* AlZn₃Ca₂ (space group P6₃/mmc, No. 194), point defect Au_Zn, sublattice concentration 1/18: r2SCAN+SOC (remark: doubtful: it includes the strain energy of another functional's geometry) substitution energy -1.09 eV
* 6H-SiC (space group P6₃mc, No. 186), point defect Cu_Si (site 1 of 3), sublattice concentration 1/24: PET-OMat-S (machine-learned potential) substitution energy 4.66 eV